Computed values

## vanadium on W's site in free-standing monolayer WSe2 (2H) under 4% biaxial tension
HSE06 hybrid DFT results
remark: a hybrid suits the metal reservoir poorly; a lower bound, as the guest's own compounds aren't counted; not checked against measurements
formation energy when neutral (W-rich, with V from bcc V): -0.45 eV
formation energy when neutral (Se-rich, with V from bcc V): -2.26 eV

## Ti_i (intralayer) in free-standing monolayer 2H-WS2
HSE06 hybrid DFT results
remark: the same atoms are lower as another defect; not checked against measurements
formation energy when neutral (from hcp Ti): 4.26 eV